* TiNb2Cu (P4mm), V substituting for Ti, 1 in 8: BEEF-vdW (remark: doubtful: it includes the strain energy of another functional's geometry) substitutional energy 0.41 eV
* C3 Ga1 Ge1 N1 Si2 (Pm): DFT-r2SCAN longitudinal wave speed cL in a polycrystal 9.578 km s⁻¹, aggregate shear-wave velocity VS 5.946 km s⁻¹, Debye temperature from elastic constants 879.9 K
* HfCu2Al (P63/mmc), (10-10) surface, 10.8 Å film: DFT-PBEsol workfunction 3.98 eV
* Ca3MgCuSe5 (Imm2): DFT-PBEsol formation energy per atom -1.36 eV/atom
* Al2 Nb1 Ta2 (P4/mbm): DFT (LDA) electronic density of states near the Fermi level (within about 0.2 eV) 0.360 states/eV per atom
* shandite-type Ni₃In₂Se₂, substitutional Te impurity at the Se site (Te_Se), 1 in 8: optB86b-vdW (remark: doubtful: it includes the strain energy of another functional's geometry) substitutional energy 0.73 eV
* Li2 Mg1 S1 Si1 Te3 (Cm): DFT-PBEsol mean Li–neighbor distance (4 nearest neighbors) 2.638 Å
* UNiO4 (Imma), neutral O vacancy (next to 1 Ni and 2 U), 24-atom cell: DFT-PBEsol net spin magnetisation per cell 6.002 μB, maximum atom-resolved spin moment 1.386 μB
* La3 S1 Te2 (P3̄m1): N12 electronic density of states near the Fermi level (within about 0.4 eV) 0.967 states/eV per atom
* diiron silicide (P3̄m1), (112̄0) face, 5.8 Å film: DFT-HSE06 electronic density of states near the Fermi level (within about 0.2 eV) 0.222 states/eV per atom, spin polarisation near the Fermi level 3.42 %, maximum atom-resolved spin moment 3.146 μB
* Ag6 Au5 Sn1 (Immm), (001) face, 18.4 Å film: DFT-HSE06 workfunction 4.44 eV
* Co1 Cu1 Sn2 (P3̄m1), (101̄0) face, 6.9 Å film: DFT-r2SCAN average nearest-neighbour interatomic distance 2.496 Å, geometric slab thickness excluding atomic radii 5.410 Å, closest atom–atom distance 2.480 Å
* F1 O1 P1 (P2₁), neutral F monovacancy (V_F), 36-atom cell: r2SCAN+D4 calculated largest gap near EF 1.973 eV, calculated E_gap (HOMO-LUMO) 1.973 eV
* Ag5 Al1 Au2 (Pbam), neutral Au monovacancy (V_Au), 32-atom cell, from the pure elements: DFT-r2SCAN energy of formation 1.05 eV
* Cu1 Ge1 Hf2, (010) slab, about 8 Å thick (on the ordered crystal's own axes), with Ni for the outermost Cu: DFT-r2SCAN workfunction 3.88 eV
* SnSe5 (C2/m), sheet, 1 layer: TASK electron affinity χ 4.78 eV